## an O vacancy in amorphous InGaZnO4, 168-atom sample no. 4
r²SCAN + transition-state theory results
remark: a learned potential made the glass; not checked against measurements
activation energy of the defect's diffusivity (charge +2, 100 to 400 °C): 1.43 eV
log10 of the diffusivity's Arrhenius prefactor in cm²/s (charge +2, 100 to 400 °C): -1.2